Calculated properties

TlTaSe3 [Pnma], (010) surface, 7.2 Å film by DFT-HSE06 => electron affinity (EA) 3.71 eV
Cs2NaCrF6 [Fm-3m], (110) surface, 9.2 Å film by LDA+U => electron affinity (EA) 2.93 eV
zirconium iodide ZrI$_{2}$, free-standing 2D crystal by HISS => electron affinity (EA) 3.69 eV
Rb2ZrCl4Br2 [C2/m], (010) surface, 7.2 Å film by r2SCAN+SOC => electron affinity (EA) 3.58 eV
(010) B$_{3}$PAsSb surface [Cm], 5.1 Å slab by HISS+SOC => electron affinity (EA) 5.73 eV
rubidium silver carbide RbAgC$_{2}$ [P4/mmm], (110)-oriented surface, 18.9 Å slab by DFT-PBEsol => electron affinity (EA) 2.66 eV
Ga$_{2}$PAs, (010) surface slab, thickness ≈ 14 Å, indexed as {11-20} in the underlying hexagonal cell, Sb substituted for the outermost As by DFT-PBEsol => electron affinity (EA) 4.21 eV
platinum sulfide PtS$_{2}$ [Pbca], free-standing 2D crystal, 3-layer slab by DFT-HSE06 => electron affinity (EA) 3.56 eV
AsP [P2$_{1}$/m], free-standing 2D crystal, 4-layer slab by vdW-DF2 => electron affinity (EA) 4.51 eV
HfP$_{2}$O$_{6}$F$_{2}$ [P$\bar{3}$m1], free-standing 2D crystal, 2-layer slab by HSE06+D3 => electron affinity (EA) 2.46 eV
(010) Hg$_{2}$CdSeTe$_{2}$ surface [Cmc2$_{1}$], 3.9 Å slab by r2SCAN+D4 => electron affinity (EA) 3.96 eV
Sr2NF, (001) film, about 13 Å thick by HISS+SOC => electron affinity (EA) 1.14 eV
SrGeOSe2 [P212121], (100) surface, 4.6 Å film by DFT-HSE06 => electron affinity (EA) 2.78 eV
magnesium zinc telluride Mg$_{2}$ZnTe$_{3}$ [Cc], (010)-oriented surface, 6.7 Å slab by DFT-r2SCAN => electron affinity (EA) 3.49 eV
Ge2SeTe [Pmc21], sheet, 2 layers by rev-vdW-DF2 (remark: doubtful: the cells may differ in a second way, such as a distortion that only some of them made, so their differences needn't come from the stated change) => electron affinity (EA) 4.04 eV
LuOBr [R-3m], sheet, 1 layer by optB88-vdW => electron affinity (EA) 3.69 eV
(010) monoclinic ScOF surface, 5.1 Å slab by DFT-r2SCAN => electron affinity (EA) 0.88 eV
scandium sulfide Sc$_{2}$S$_{3}$ [Fddd], (010)-oriented surface, 10.3 Å slab by DFT-PBEsol => electron affinity (EA) 4.55 eV
Si2GeSn [Fmm2], (100) surface, 12.1 Å film, hydrogen-capped by DFT-HSE06 => electron affinity (EA) 3.64 eV
Sr-Ag-Bi compound Sr$_{2}$AgBi [Fm$\bar{3}$m], (110)-oriented surface, 11.2 Å slab by optB86b-vdW => electron affinity (EA) 3.11 eV
NiBiO4 [I41md], (110) surface, 4.7 Å film by DFT-PBEsol => electron affinity (EA) 6.33 eV
strontium gold bismuth selenide SrAuBiSe$_{3}$ [P2$_{1}$/m], (010)-oriented surface, 12.2 Å slab by DFT-PBEsol => electron affinity (EA) 4.24 eV
KCaBrI2 [P21/m], (010) surface, 4.6 Å film by HSE03 => electron affinity (EA) 2.22 eV
HgZnTe2 [Pna21], (010) surface, 8.9 Å film by DFT-HSE06 => electron affinity (EA) 3.60 eV